Calculated properties

[r2SCAN meta-GGA] HfZrO4 (space group Pc), La on Hf's site next to interstitial H, polar orthorhombic phase, Hf and Zr in alternate (001) planes, charge 0, C1 symmetry: d(H–O) at the defect = 0.972 angstrom, d(H···O) from the defect H to the closest acceptor it faces = 1.925 angstrom, total magnetic moment (spin contribution) = 0 μB
[HSE06-D3(BJ)//r2SCAN+rVV10] methylated a-SiO2 (SiOCH model) with 2.8 Si-CH3 and 1.4 OH per nm², reaction Ru(tmm)(CO)3 → Ru(tmm)(CO)2* + CO (Ru(tmm)(CO)3 = tricarbonyl(trimethylenemethane)ruthenium) at a full inhibitor layer of benzoic acid (bound by PhCOOH + OH* → C7H5O2* + H2O; 0.7 per nm²), 1.45 nm² supercell (remark: not checked against measurements; one patch of a glass that a learned potential made; the slab may have a lower form): transition-state energy referenced to the reactants at infinite separation = 1.07 eV, activation barrier relative to the adsorbed state = 1.75 eV, transition-state energy difference between the inhibited and uninhibited surfaces (inhibited − uninhibited, each at its best site) = -0.09 eV, energy of the adsorbed products relative to the separated reactants = 0.63 eV, overall reaction energy, separated reactants to separated products = 1.01 eV